According to HSE06 ΔSCF on r2SCAN geometries, Si on Al's site next to Sr on La's site in rhombohedral LaAlO3 (space group R-3c) (charge 0, atom: Sr with 12 O at 2.58 to 2.86 Å and 2 Al at 3.26 Å, part of the defect) (remark: such values missed their lab check, which had only other elements) has a core-level Sr 3d binding-energy shift (relative to Sr on La's site at charge -1) of 0.09 eV.